Simulation summary

| Compound | Space group | Case | Method | Remark | Result |
|---|---|---|---|---|---|
| MgCdSSe | P3m1 | +2.4% biaxial strain in the (10-10) plane, other dimensions held | vdW-DF-cx | - | strain energy per atom 10.10 meV per atom; mean in-plane stress (negative in compression) 2.456 GPa |
| Fe$_6$SnAs | P-6m2 | under biaxial strain of -3% in the (0001) plane, other dimensions fixed | PBE | doubtful | strain energy per atom 25.75 meV per atom |
| InGaAlAs$_3$ | P3m1 | under +3.6% shear between [0001] and [11-20] | PBE | - | strain energy per atom 3.063 meV per atom; shear stress 1.056 GPa |
| MgSiN$_2$ | P3m1 | (0001) biaxial strain, ε = +0.5% | SevenNet-l3i5 (machine-learned potential) | - | strain energy per atom 0.686 meV per atom; mean in-plane stress (negative in compression) 1.939 GPa |
| PbFe2ZrO6 | R3 | +1% uniaxial strain along [0001] | SevenNet-0 (machine-learned potential) | - | strain energy per atom 0.509 meV per atom; uniaxial stress (+ tensile, − compressive) 1.304 GPa |
| wurtzite InP | - | (0001) biaxial strain, ε = -1% | Vashishta (force field) | - | strain energy per atom 1.911 meV per atom; mean in-plane stress (negative in compression) -1.204 GPa |
| Ni$_2$Cu$_3$ | C2/m | under biaxial strain of +2.4% in the (001) plane, other dimensions fixed | PET-OMat-S (machine-learned potential) | - | strain energy per atom 14.49 meV per atom; mean in-plane stress (negative in compression) 8.082 GPa |
| Co$_2$InSb | P2$_1$ | uniaxial strain ∥ [001]: -0.75% | PET-MAD-S 1.6 (machine-learned potential) | - | strain energy per atom 0.293 meV per atom; uniaxial stress (+ tensile, − compressive) -0.814 GPa |
| ordered W$_{0.5}$Mo$_{0.5}$N | P6$_3$/mmc | (0001) biaxial strain, ε = +1.5% | r2SCAN | doubtful | strain energy per atom 10.07 meV per atom |
| HfNbZrTiO$_8$ | I-4 | under biaxial strain of +3.6% in the (001) plane, other dimensions fixed | SevenNet-l3i5 (machine-learned potential) | - | strain energy per atom 42.00 meV per atom; mean in-plane stress (negative in compression) 15.44 GPa |
| wurtzite GaAs | P63mc | +1.5% biaxial strain in the (0001) plane | GFN1-xTB (tight binding) | - | strain energy per atom 4.052 meV per atom; mean in-plane stress (negative in compression) 1.754 GPa |
| monoclinic ZrO$_2$ | P2$_1$/c | (001) biaxial strain, ε = -3% | rigid-ion Morse (force field) | - | strain energy per atom 33.32 meV per atom; mean in-plane stress (negative in compression) -14.60 GPa |
| YScO3 | P63/mmc | +3% biaxial strain in the (0001) plane | LDA | - | strain energy per atom 20.64 meV per atom; mean in-plane stress (negative in compression) 8.103 GPa |
| In$_4$Ga$_2$Sb$_3$As$_3$ | P-4m2 | uniaxial strain ∥ [110]: +3% | PBE | - | strain energy per atom 3.566 meV per atom; uniaxial stress (+ tensile, − compressive) 1.350 GPa |
| CsRbOs$_4$O$_{12}$ | I-4m2 | (001) biaxial strain, ε = -2% | PBEsol | doubtful: the cells may differ in a second way, such as a distortion that only some of them made, so their differences needn't come from the stated change | strain energy per atom 7.148 meV per atom |
| ZnCd3O4 | P-43m | +1% biaxial strain in the (001) plane | PBE | - | strain energy per atom 0.462 meV per atom; mean in-plane stress (negative in compression) 0.512 GPa |
| alpha-Fe$_2$O$_3$ | - | (0001) biaxial strain, ε = +3% | PBE | - | strain energy per atom 16.08 meV per atom; mean in-plane stress (negative in compression) 8.604 GPa |
| Ti3GeO8 | Cm | -1.5% biaxial strain in the (100) plane | rigid-ion Morse (force field) | - | strain energy per atom 5.124 meV per atom; mean in-plane stress (negative in compression) -4.944 GPa |
| RuCoNiSi$_6$ | P3m1 | (0001) biaxial strain, ε = -0.75% | LDA | doubtful | strain energy per atom 1.593 meV per atom; mean in-plane stress (negative in compression) -2.101 GPa |
| SrTiO$_3$ | R3m | (11-20) biaxial strain, ε = +1.5% | PBE | doubtful: the cells may differ in a second way, such as a distortion that only some of them made, so their differences needn't come from the stated change | strain energy per atom 4.385 meV per atom |
| W3MoSe7Te | P3m1 | +3% uniaxial strain along [1-100], other dimensions held | rev-vdW-DF2 | - | strain energy per atom 9.371 meV per atom; uniaxial stress (+ tensile, − compressive) 4.859 GPa |
| spinel Y2CdS4 | Fd-3m | +3% biaxial strain in the (001) plane, other dimensions held | PET-OMat-S (machine-learned potential) | - | strain energy per atom 18.29 meV per atom; mean in-plane stress (negative in compression) 3.564 GPa |
| RuIn$_3$ | P4$_2$/mnm | under biaxial strain of +3.6% in the (001) plane, other dimensions fixed | PBEsol | - | strain energy per atom 34.44 meV per atom; mean in-plane stress (negative in compression) 6.982 GPa |
| InGaSe2 | - | sheet, +2% biaxial strain in its plane | PBEsol | - | strain energy per atom 5.648 meV per atom; mean in-plane stress (σ$_{xx}$ + σ$_{yy}$)/2 (negative in compression) 1.474 N/m |